Relaxed structures from a DFT study of interstitial H near the interface of SiO2 on 4H-SiC(1-100)

They can include metastable forms and reference structures, such as a clean host or a free molecule. Learned potentials proposed many of the starting structures, and made any amorphous part.

A periodic cell (C160H9O138Si224, net moment 1 μB), relaxed in HSE06:
531
Lattice="12.3112 10.0772 0 -12.3112 10.0772 0 -0.1149 0.7693 25.09" pbc="T T T"
C -7.701 7.189 0.146
Si -4.679 5.165 0.2
Si 4.526 5.277 0.206
C -4.538 7.072 0.194
C 4.597 7.188 0.2
H -9.278 10.031 0.177
H 3.036 10.024 0.2
Si -4.692 15.274 0.205
Si 4.528 15.354 0.179
C 1.473 17.258 0.216
Si 1.478 5.292 0.332
C 1.485 7.182 0.264
Si 1.472 15.368 0.312
Si -1.562 5.145 0.378
C -1.566 7.036 0.391
Si -1.581 15.219 0.362
C -1.602 17.11 0.35
C 7.651 7.024 0.514
Si -6.144 7.77 1.05
Si 3.024 2.785 1.131
Si -9.262 7.76 1.114
Si -6.22 12.765 1.148
Si 3.022 12.865 1.128
C -6.242 14.645 1.061
C -3.167 14.622 1.147
C 6.077 14.65 1.058
Si -0.02 2.646 1.171
C -3.159 4.54 1.151
C -0.01 4.533 1.193
C 3.029 4.676 1.205
Si -3.097 7.758 1.21
Si -0.033 7.76 1.208
Si 3.046 7.76 1.159
Si 6.107 7.765 1.17
Si 9.19 7.758 1.198
C -9.271 9.627 1.198
C -0.079 9.638 1.216
C 3.039 9.629 1.225
C -6.144 9.652 1.169
C -3.119 9.653 1.198
C 6.154 9.65 1.215
C 9.188 9.656 1.215
Si -0.022 12.729 1.172
Si -3.132 12.778 1.241
Si 6.099 12.765 1.157
C -0.018 14.616 1.178
C 3.03 14.757 1.186
Si -0.05 17.83 1.173
C -0.084 19.711 1.202
Si -3.132 2.698 1.252
C 1.526 2.083 2.036
Si -10.815 10.266 2.046
Si -7.722 10.277 2.026
C -7.766 12.175 2.011
C 1.525 12.167 2.04
C 4.546 12.182 2.013
C -1.571 2.078 2.083
Si -4.649 10.267 2.101
Si -1.591 10.266 2.112
Si 1.494 10.274 2.061
Si 4.579 10.285 2.057
Si 7.66 10.267 2.125
Si 10.724 10.261 2.117
C -4.683 12.162 2.078
C -1.573 12.16 2.084
C 7.63 12.163 2.09
Si -6.203 5.217 2.88
Si -3.133 5.213 2.931
Si 6.1 5.217 2.893
C -6.163 7.115 2.851
C 3.042 7.138 2.946
C 6.102 7.116 2.945
Si -3.137 15.296 2.925
Si 3.04 15.33 2.949
C -0.033 17.179 2.938
C 3.048 17.217 2.909
Si -0.03 5.2 2.963
Si 3.039 5.25 2.967
C -3.107 7.108 2.958
C -0.03 7.1 2.963
Si -0.034 15.279 2.951
C -3.104 17.193 2.966
Si -1.573 2.703 3.844
Si 1.51 2.704 3.821
C -4.671 4.595 3.81
C -1.587 4.59 3.827
C 4.578 4.595 3.819
Si -4.652 7.736 3.815
Si -1.569 7.733 3.848
Si 1.504 7.748 3.844
Si 7.656 7.733 3.836
Si -7.712 7.752 3.778
Si 4.575 7.754 3.836
C -10.815 9.634 3.824
C -7.72 9.639 3.806
C 1.493 9.637 3.838
C 4.582 9.644 3.833
Si -7.747 12.784 3.803
Si -4.665 12.785 3.835
Si -1.575 12.784 3.842
Si 1.508 12.787 3.822
Si 4.565 12.79 3.805
Si 7.647 12.785 3.845
C -4.672 14.674 3.811
C -1.588 14.671 3.822
C 1.507 14.677 3.843
C 4.581 14.68 3.807
Si -1.566 17.809 3.845
Si 1.508 17.823 3.819
C 1.506 4.593 3.855
C -4.647 9.623 3.854
C -1.58 9.622 3.866
C 7.664 9.623 3.872
C 10.736 9.621 3.868
Si -0.032 0.184 4.729
C -0.033 2.081 4.714
Si -9.267 10.259 4.7
Si -6.192 10.264 4.71
Si -3.113 10.261 4.74
Si -0.038 10.264 4.732
Si 3.037 10.266 4.716
Si 6.117 10.265 4.725
Si 9.202 10.259 4.747
C -9.273 12.154 4.703
C -6.204 12.157 4.694
C -3.116 12.158 4.721
C -0.035 12.161 4.714
C 3.037 12.162 4.705
C 6.105 12.159 4.697
C 9.197 12.156 4.725
Si -4.658 5.227 5.59
Si -1.579 5.226 5.603
Si 1.5 5.226 5.626
Si 4.581 5.226 5.595
C -7.718 7.125 5.568
C -4.649 7.119 5.592
C -1.571 7.116 5.618
C 1.504 7.12 5.623
C 4.581 7.122 5.609
C 7.665 7.118 5.608
Si -4.657 15.304 5.593
Si -1.578 15.304 5.599
Si 1.501 15.305 5.617
Si 4.583 15.306 5.583
C -1.566 17.193 5.617
C 1.507 17.199 5.604
Si -0.04 2.707 6.486
C -3.112 4.595 6.484
C -0.049 4.596 6.502
C 3.046 4.594 6.502
Si -6.184 7.746 6.471
Si -3.11 7.744 6.493
Si -0.039 7.743 6.511
Si 3.046 7.742 6.503
Si 6.127 7.744 6.487
C -9.269 9.63 6.479
C -6.185 9.633 6.481
C -3.104 9.633 6.507
C -0.037 9.632 6.504
C 3.038 9.632 6.491
C 6.126 9.632 6.492
C 9.211 9.631 6.513
Si -9.275 12.781 6.473
Si -6.193 12.781 6.46
Si -3.107 12.784 6.493
Si -0.041 12.786 6.485
Si 3.036 12.785 6.474
Si 6.118 12.783 6.463
Si 9.205 12.783 6.496
C -6.196 14.669 6.47
C -3.11 14.673 6.484
C -0.047 14.675 6.498
C 3.048 14.675 6.494
C 6.114 14.67 6.465
Si -3.105 17.82 6.499
Si -0.033 17.819 6.504
Si 3.054 17.819 6.479
C -0.033 19.707 6.501
C -7.728 12.154 7.325
C 4.582 12.156 7.326
C -1.565 2.088 7.397
C 1.491 2.079 7.357
Si -10.808 10.262 7.376
Si -7.727 10.26 7.353
Si -4.645 10.264 7.371
Si -1.566 10.268 7.399
Si 1.499 10.265 7.381
Si 4.582 10.261 7.36
Si 7.668 10.264 7.376
Si 10.75 10.266 7.4
C -4.653 12.158 7.351
C -1.566 12.167 7.396
C 1.49 12.159 7.357
C 7.659 12.157 7.352
C -6.171 7.117 8.24
Si -6.192 15.302 8.236
Si 6.118 15.303 8.231
Si -3.106 5.229 8.262
Si -0.055 5.226 8.283
Si 3.049 5.223 8.286
C -3.105 7.122 8.268
C -0.043 7.119 8.293
C 3.055 7.117 8.283
C 6.142 7.116 8.253
Si -3.105 15.306 8.263
Si -0.053 15.304 8.281
Si 3.05 15.301 8.28
C -3.101 17.198 8.273
C -0.04 17.196 8.288
C 3.058 17.195 8.266
Si 1.482 2.697 9.124
C -4.659 4.596 9.091
C 1.484 4.588 9.149
Si -7.692 7.733 9.138
Si -4.641 7.749 9.148
Si 4.619 7.732 9.148
C -7.718 9.616 9.117
C -4.633 9.634 9.142
C 4.593 9.616 9.123
C 7.68 9.633 9.146
Si -7.722 12.782 9.076
Si -4.651 12.785 9.117
Si 1.482 12.776 9.124
Si 4.589 12.783 9.076
Si 7.66 12.785 9.117
C -4.657 14.673 9.094
C 1.485 14.666 9.146
Si -1.562 2.714 9.184
C -1.588 4.606 9.209
C 4.605 4.594 9.167
Si -1.586 7.75 9.184
Si 1.507 7.744 9.157
Si 7.674 7.748 9.154
C -10.813 9.63 9.154
C -1.558 9.639 9.176
C 1.496 9.631 9.158
C 10.757 9.638 9.178
Si -1.563 12.792 9.184
C -1.586 14.683 9.21
C 4.605 14.672 9.163
Si -1.581 17.825 9.185
Si 1.511 17.82 9.151
C -9.263 12.124 9.905
C -6.205 12.147 9.95
C 3.048 12.123 9.904
C 6.107 12.147 9.949
Si -9.253 10.227 10.004
Si 3.056 10.227 10.006
Si -6.185 10.265 9.987
Si -3.098 10.275 10.043
Si 6.127 10.264 9.99
Si 9.217 10.274 10.045
C -3.119 12.158 10.015
C 9.193 12.157 10.013
C -0.017 2.098 10.106
Si -0.026 10.273 10.085
C -0.018 12.177 10.105
Si -0.023 20.348 10.086
Si -4.664 5.235 10.835
Si -4.663 15.312 10.839
Si 1.479 5.237 10.913
C -7.646 7.114 10.923
C -4.633 7.135 10.931
C 1.516 7.127 10.93
C 4.666 7.114 10.932
C 7.681 7.134 10.936
Si 1.479 15.312 10.912
C 1.517 17.203 10.927
Si 4.647 5.22 10.976
Si -1.596 5.259 11.013
C -1.603 7.153 10.99
Si -1.595 15.334 11.016
Si 4.647 15.297 10.972
C -1.6 17.228 10.992
Si -9.277 12.778 11.6
Si 3.033 12.776 11.599
C 3.032 4.588 11.733
Si -6.244 12.754 11.7
Si 6.068 12.754 11.698
C 3.032 14.664 11.731
C -3.191 4.565 11.77
Si 3.109 7.696 11.771
Si -6.136 7.806 11.826
Si -0.031 7.768 11.801
Si 6.177 7.806 11.83
C -9.237 9.569 11.785
C 3.075 9.568 11.787
C -6.173 9.679 11.752
C -3.09 9.698 11.833
C 6.14 9.679 11.755
C 9.224 9.698 11.835
Si -3.103 12.763 11.785
Si 9.209 12.763 11.781
C -6.104 14.626 11.846
C -3.192 14.641 11.777
C 6.208 14.626 11.843
Si -0.03 17.839 11.806
Si 3.11 17.773 11.765
Si -0.013 2.755 11.92
C -0.048 4.652 11.921
Si -3.14 7.822 11.868
C -0.018 9.63 11.881
Si -0.013 12.829 11.921
C -0.047 14.725 11.923
Si -3.136 17.899 11.871
C -0.017 19.704 11.885
C 1.615 2.054 12.647
Si -7.719 10.281 12.638
Si 4.593 10.281 12.639
C 1.616 12.128 12.649
C -7.797 12.17 12.573
C -4.709 12.2 12.625
C 4.515 12.17 12.57
C 7.604 12.2 12.621
C -1.577 2.091 12.705
Si -10.738 10.225 12.685
Si 1.574 10.221 12.688
Si -4.664 10.334 12.662
Si 7.65 10.334 12.662
C -1.578 12.165 12.708
Si -1.548 10.293 12.789
Si 10.765 10.297 12.791
O -3.612 4.942 13.122
O -3.616 15.02 13.129
O 3.277 6.924 13.223
O 3.282 16.999 13.215
O -0.067 7.113 13.3
O -0.074 17.177 13.306
Si 2.986 5.334 13.437
Si 2.988 15.411 13.433
O -5.925 7.51 13.455
O 6.39 7.511 13.459
O -3.342 7.569 13.498
Si -5.156 14.523 13.506
Si 7.161 14.522 13.5
O -3.337 17.649 13.502
Si 0.083 5.52 13.602
Si 0.083 15.583 13.61
H -1.647 2.482 13.729
H -1.648 12.556 13.731
O 2.127 2.528 13.926
O 2.13 12.605 13.926
O -4.997 12.913 13.862
O 7.316 12.912 13.859
H -7.679 9.833 14.043
H 4.632 9.834 14.045
Si -8.544 12.857 14.107
Si 3.77 12.859 14.103
O 1.561 5.246 14.178
O -10.565 9.731 14.219
O -4.702 9.73 14.177
O 1.748 9.708 14.215
O 7.613 9.732 14.178
O 1.566 15.324 14.179
O 4.001 4.403 14.307
Si -4.652 8.104 14.329
Si 7.662 8.107 14.33
O 4.007 14.483 14.301
O -1.479 9.835 14.364
O 10.835 9.852 14.37
O -5.653 5.122 14.838
O -0.924 5.139 14.8
O -5.672 15.199 14.842
O -0.912 15.167 14.81
O -8.094 12.159 15.465
O 4.226 12.165 15.46
Si 1.786 9.001 15.665
O 2.811 17.823 15.727
Si 1.784 19.085 15.66
O 2.808 7.736 15.766
O -4.642 7.832 15.923
O 7.67 7.835 15.924
Si -1.108 9.413 15.889
Si -1.105 19.5 15.892
O 0.258 8.535 15.957
O 0.257 18.618 15.951
O -1.211 3.088 16.35
Si -0.94 4.684 16.347
O -7.199 6.42 16.422
O -1.263 13.165 16.445
Si -0.95 14.75 16.372
Si -6.183 15.238 16.369
Si 6.137 15.244 16.36
O 5.098 6.41 16.461
O -2.332 8.662 16.596
O -2.327 18.743 16.595
O 2.316 10.102 16.741
Si -8.289 7.533 16.795
Si 4.019 7.534 16.84
O -10.003 10.089 16.759
O -0.794 10.69 16.807
O 11.522 10.692 16.828
Si -8.083 12.912 16.897
Si 4.228 12.922 16.89
O -6.797 13.859 16.945
O 5.509 13.874 16.94
O -7.653 9.032 17.046
O 2.986 3.853 17.066
O 0.482 4.927 17.123
O -2.153 5.4 17.114
O 4.659 9.035 17.068
O 2.976 13.926 17.059
O 0.476 14.992 17.137
O -2.155 15.507 17.111
O -4.854 5.259 17.235
Si -3.779 8.341 17.237
Si 8.537 8.342 17.235
O -4.855 15.342 17.231
Si -0.578 2.062 17.424
Si -0.589 12.108 17.467
O 0.972 2.428 17.703
Si -8.679 10.143 17.704
Si 3.631 10.161 17.698
O 0.964 12.487 17.692
Si 1.572 3.931 17.819
Si 1.565 13.985 17.818
O -8.101 11.645 17.91
O 4.221 11.658 17.902
Si -3.491 5.511 18.011
O -4.492 9.619 17.987
O 7.837 9.622 17.992
Si -3.495 15.596 18.01
O 3.316 17.181 18.191
O -3.606 7.122 18.326
O 3.323 7.131 18.251
O -3.609 17.206 18.33
O -1.273 2.288 18.858
O -1.238 12.237 18.932
O -3.43 4.358 19.165
O -9.031 9.575 19.182
O 3.249 9.631 19.179
O -3.437 14.441 19.159
O 1.88 4.356 19.345
O 1.87 14.372 19.354
Si -8.821 7.999 19.53
Si -4.238 10.201 19.515
Si 8.13 10.18 19.519
Si 3.427 8.065 19.575
O -2.663 9.808 19.636
O 9.721 9.799 19.583
O 7.968 11.835 19.81
O -4.392 11.856 19.785
O -7.31 7.765 20.023
O -0.201 18.357 20.016
O 4.919 7.855 20.14
O -0.519 8.229 20.332
Si -3.744 13.322 20.324
Si 8.613 13.311 20.331
Si -0.955 2.237 20.447
O 2.188 7.68 20.514
O -5.206 9.318 20.52
O 7.154 9.297 20.525
Si -1.004 12.274 20.533
Si -1.308 19.473 20.489
O 2.358 17.62 20.559
Si 1.273 4.401 20.84
Si -1.575 9.404 20.754
O 11.751 10.792 20.827
Si 1.253 14.441 20.843
O 0.235 3.178 20.97
O 0.478 5.806 21.009
O 0.207 13.222 21.008
O 0.49 15.874 20.966
Si 0.807 17.466 20.964
O -2.336 2.776 21.087
Si 0.697 7.408 21.063
Si -6.123 8.063 21.066
Si 6.198 8.069 21.109
O -0.743 10.765 21.068
O -2.387 12.887 21.093
O 6.952 6.636 21.233
O -5.315 6.67 21.282
O -4.529 14.228 21.453
O 7.85 14.235 21.468
O -2 18.836 21.752
O 2.471 4.19 21.943
O -2.556 8.948 21.947
O 2.456 14.234 21.942
Si -4.458 5.628 22.19
Si -4.465 15.709 22.152
O -2.973 16.403 22.244
O -3.024 6.41 22.385
O -6.861 8.334 22.474
O 5.493 8.329 22.544
O 0.662 18.025 22.468
O 0.651 7.918 22.582
Si -2.704 17.911 22.805
Si -2.896 7.885 23.081
O 8.121 8.379 23.122
O -9.378 9.007 23.142
O 2.949 8.975 23.168
H 7.944 9.319 23.277
Si 2.749 4.529 23.502
Si 2.745 14.588 23.494
Si -7.833 8.927 23.599
Si 4.488 8.905 23.647
Si 1.394 18.875 23.617
O -4.966 5.449 23.732
Si 1.415 8.8 23.677
O -11.575 10.301 23.682
O 0.773 10.308 23.718
O -7.315 10.479 23.733
O -4.924 15.606 23.717
O 4.092 5.44 23.779
O 4.99 10.469 23.767
O 4.095 15.492 23.764
O 1.457 5.428 23.922
O -4.284 8.228 23.908
O -1.817 10.945 23.918
O 7.654 10.897 23.914
O 10.472 10.936 23.909
O -4.656 10.975 23.881
O 1.457 15.497 23.904
H -1.644 15.557 24.047
O -1.683 18.169 24.042
H -1.623 5.495 24.06
O -1.639 8.118 24.079
Si -0.342 1.032 24.578
O 2.857 3.278 24.572
Si -0.33 11.114 24.59
Si -6.132 11.192 24.567
Si 6.162 11.168 24.615
Si -3.238 11.287 24.625
O 2.857 13.344 24.572
Si 9.078 11.286 24.658
O -0.114 2.649 24.782
O -0.097 12.73 24.787
O -6.353 12.798 24.76
O 5.989 12.777 24.774
O -3.231 12.905 24.833
O 9.048 12.9 24.837
